[rev-vdW-DF2] CH₂C(O)CHCC on a ScSi(010) surface terminated by both Sc and Si atoms (indexed with c < a < b): sum of net atomic Bader charges over the adsorbate = -2.99 e, ΔΦ_ads at an area of 1.16 nm² per adsorbate = 0.68 eV, maximum harmonic vibrational wavenumber of the adsorbate = 3056 1/cm
[scalar-relativistic LDA] isolated neutral Mg–Te atom pair, state: lowest found, energy reference: free atoms (remark: not checked against measurements): energy relative to the separated atoms at R = 2 Å = -0.545 eV, energy relative to the separated atoms at R = 2.2 Å = -1.868 eV, energy relative to the separated atoms at R = 2.4 Å = -2.238 eV
[r²SCAN+rVV10] pseudomorphic Ti/Mg(0001): biaxial misfit strain relative to the film's own hcp (0001) plane (tensile positive) = 8.5 %
[r²SCAN on HSE06 geometries] beta-trisilicon tetranitride, substitutional germanium on the nitrogen site, charge 0, spin 1/2, on the N site with 3 Si at a mean 1.73 Å, about C3h symmetry, nucleus: N with 3 Si at 1.73 Å, 5.77 Å from the atom with the most spin, mean of 2 alike (remark: this charge is never the stable one; in a test radical the isotropic part was over 25% off the all-electron value): isotropic hyperfine parameter A_iso of ¹⁴N = 0.76 MHz, axial part b of the ¹⁴N hyperfine interaction (A∥ = a_iso + 2b) = 0.27 MHz